Mo(110) with one threefold-site O atom per two top-layer Mo atoms (2×1 periodicity), W atom (in Cl4W; bonded to 4 Cl, and to 2 O of the surface) of reacted WCl5 (split into Cl4W (on Mo and O) and Cl (on Mo)), adsorption density 0.89 nm⁻² / RPBE ΔSCF on r²SCAN+rVV10 geometries (remark: not checked against measurements; other products may be lower; about the mean of a spin-split line; less sure for a transition metal in a compound) / W 4f7/2 BE shift from W with 6 bonded F neighbors in WF6 vapor (WF of the adsorbate-free surface added): -7.52 eV